First-principles data

DFT-r2SCAN run on intermetallic Hf5Sn3 [P6_3/mcm] finished: bulk modulus = 121 GPa
DFT-HSE06 run on H-lanthanum orthoborate finished: computed band gap = 6.2 eV
DFT-r2SCAN run on W4CoSi2 (tungsten cobalt silicide) [Cmmm] finished: volume = 14 Å³/atom
DFT-r2SCAN run on Sn4AlCu3Ir2Hf5 [P1] finished: density = 10.96 g/cm³, energy above competing phases = 8 meV/atom, cohesive energy = 5.53 eV/atom
r²SCAN+rVV10 run on SnTe3 [P4/mmm], (103) surface finished: surface energy = 0.3 J/m2
r²SCAN+rVV10 run on Lu2ZnSe4 (lutetium zinc selenide) [Pnma] finished: volume = 26 Å³/atom
DFT-HSE06 run on LiZn2InS4 (lithium zinc indium sulfide) [I-4] finished: computed least direct gap = 3.10 eV, computed band gap with spin-orbit coupling = 3.07 eV
HSE06+D3 run on WMo2S14 [C2] finished: volume = 22 Å³/atom
G0W0@r²SCAN (with r²SCAN's spin-orbit coupling added) run on silicon(IV) selenide (SiSe2) [I-42d] finished: computed least direct gap by G0W0 with spin-orbit coupling = 3.84 eV, computed excess of the least direct gap over the band gap by G0W0 with spin-orbit coupling = 0.00 eV
r²SCAN+rVV10 run on CoTaTe2 (cobalt tantalum telluride) [P2_1/c] finished: energy of formation = -0.3 eV/atom
DFT-r2SCAN run on Y4ThN5 (yttrium thorium nitride) [R-3m] finished: volume = 15 Å³/atom
DFT-r2SCAN run on intermetallic NiAgCd2 [Fm-3m] finished: bulk modulus = 107 GPa
DFT-r2SCAN run on GeSi3O8 [Cc] finished: energy of formation = -2.7 eV/atom
r²SCAN+rVV10 run on SrBa3Te2Se2 [R-3m] finished: net moment = 0.0 μB/atom
DFT-r2SCAN run on Ba7Na2Si2S7 [P31m] finished: density = 3.80 g/cm³, energy above competing phases = 43 meV/atom, cohesive energy = 4.44 eV/atom
DFT-HSE06 run on In3CaSr2Na3O9 [C2] finished: computed band gap = 4.0 eV
DFT-r2SCAN run on YLaTeO6 [P2_12_12_1], species: H2O finished: energy given off on taking up H2O = 0.64 eV per molecule, mass that the first step takes up as H2O = 0.00 %
DFT-r2SCAN run on intermetallic Zr2VAl3 [R-3m] finished: density = 4.86 g/cm³, energy above competing phases = -28 meV/atom, cohesive energy = 5.00 eV/atom, states at Fermi level = 0.22 per eV per atom
DFT-r2SCAN run on intermetallic Zr5In7Ga5Sn3 [I4/m] finished: net moment = 0.0 μB/atom
r²SCAN+U run on Ca8PbCu7F32 (calcium lead copper fluoride) [P1] (remark: the magnetic order is undecided) finished: largest atomic moment = 0.80 μB, magnetisation = 0.06 T, lead of parallel spins over the best other order = 0.0 meV per magnetic atom
DFT-PBEsol run on LiTi2V3O12 (lithium titanium vanadium oxide) [Cmcm] finished: computed band gap = 2.2 eV
DFT-r2SCAN run on Sr6SnO8 (strontium tin oxide) [Fm-3m], (100) face finished: surface energy = 0.6 J/m2
DFT-r2SCAN run on HfTa2AlB4 (hafnium tantalum aluminum boride) [P6_3/mmc] finished: computed band gap = 0.0 eV
DFT-r2SCAN run on sodium metaniobate (NaNbO3) [R3c], element: Na finished: binding energy of the loosest Na atom = 5.01 eV, voltage for the loosest Na atom = 5.01 V, volume that the loosest Na atom takes up = -0.9 Å³, change of the cell's net moment with one Na atom removed = 1 μB, voltage at which the first Na leaves = 5.01 V